crystal	space group	system	theory	remark	result	lab value
SnGeS4	I41/a	-	r²SCAN+D3(BJ)	-	a 5.116 Å; cell length c 22.12 Å; calculated density 3.667 g/cc; mean nearest-neighbour (NN) spacing 2.261 Å; mean layer spacing 5.529 Å	-
Ti2N2O	Cmc21	-	MACE-MPA-0+D3(BJ) (machine-learned potential)	-	heat of formation -1.86 eV per atom	-
ordered WS0.5Se1.5	P-1	neutral selenium-on-sulfur antisite defect, relative to the pure elements, supercell of 24 atoms	optB88-vdW	doubtful: it includes the strain energy of another functional's geometry	energy of formation 0.82 eV	-
L12 Au3Ag	-	(111) surface plane, film 4.7 angstroms in thickness	EAM (force field)	-	surface energy per unit area 0.92 J m⁻²	-
lead hafnium titanium oxide (Pb2HfTiO6)	I4mm	neutral oxygen vacancy defect (next to 1 Ti), 30-atom host supercell	DFT (PBE)	-	theoretical max. energy gap near EF 1.397 eV; theoretical energy of the lowest unoccupied state relative to the highest occupied state 0.092 eV	-
BiInO3 (bismuth indate)	Pnma	(100) surface plane, film 9.1 angstroms in thickness	DFT (PBE)	-	surface energy per unit area 0.64 J m⁻²	-
ordered Ba0.5Ca0.5	Pm-3m	(110) surface plane, film 9.8 angstroms in thickness	PET-OMat-S (machine-learned potential)	-	surface energy per unit area 0.25 J m⁻²	-
AgInTe2 (silver indium telluride)	R-3m	(11-20) surface plane, film 4.2 angstroms in thickness	optB88-vdW	-	VBM depth below vacuum 5.45 eV	-
cesium indium telluride (CsInTe3)	P21/c	(010) surface plane, film 19.9 angstroms in thickness	DFT (PBEsol)	-	surface energy per unit area 0.10 J m⁻²	-
zinc-blende titanium carbide	-	(110) surface plane, film 11.7 angstroms in thickness	r²SCAN+rVV10	doubtful: it includes the strain energy of another functional's geometry	surface energy per unit area 2.29 J m⁻²	TiC (Fm-3m): mean surface energy 1.19 J/m² (face)
strontium calcium tin germanide (Sr4Ca4Sn3Ge)	Pm	-	vdW-DF-C09	-	mixing enthalpy with respect to Pnma SrCaSn and Pnma SrCaGe 5.154 meV atom⁻¹	-
NbSSe	P63mc	2D slab, 1-layer-thick film	PBE+rVV10L	-	N(EF) 0.963 states/eV per atom	-